formula, system, method, Bader charge on the adsorbate (net) [e], change in work function due to adsorption of one adsorbate per 1.49 nm² [eV], top harmonic vibrational frequency of the adsorbed species [1/cm]
Co(iPr-amd) adsorbed on Si-terminated CoSi2(111), "iPr-amd: N,N'-diisopropylacetamidinate", rev-vdW-DF2, -0.72, -1.13, 3146